* ordered Hf0.5Zr0.5O2 [#7], pair made of a Si substitutional on Hf and a C substitutional on O, polar orthorhombic phase, Hf and Zr in alternate (001) planes, charge -2, on the O site with 2 Hf at 2.13 to 2.25 Å and 2 Zr at 2.13 to 2.26 Å: DFT-r2SCAN (remark: such values missed their lab check, which had only other elements) initial-state Zr 3d binding-energy shift from the perfect crystal (one atom 2.5 Å from the defect's centre) -0.89 eV, initial-state Zr 3d binding-energy shift from the perfect crystal (one atom 2.8 Å from the defect's centre) -0.97 eV, initial-state Hf 4f binding-energy shift from the perfect crystal (one atom 2.8 Å from the defect's centre) -0.64 eV, initial-state Hf 4f binding-energy shift from the perfect crystal (one atom 4.0 Å from the defect's centre) -0.61 eV, initial-state Zr 3d binding-energy shift from the perfect crystal (one atom 4.1 Å from the defect's centre) -0.49 eV